Computed values

| crystal | case | method | remark | reaction energy from separated reactants to separated products [eV] |
|---|---|---|---|---|
| trivalent germanium bonded to three other Ge atoms near the Ge(001)/GeO2 interface (nitrided GeO2) | 0.9 Å into the Ge from interface 2, total charge 0, reaction: Ge• + H2 → Ge-H + H | hybrid DFT (HSE06) | one path at one site in one model; not checked against measurements | 1.65 |